BEEF-vdW predicts that MgZn2Se3 (space group P3m1, trigonal) has a Θ_D (elastic) of 255.5 K. DFT-PBEsol predicts that W4RhAl5 (space group P4/m) has a bulk modulus B_0 of 189 GPa.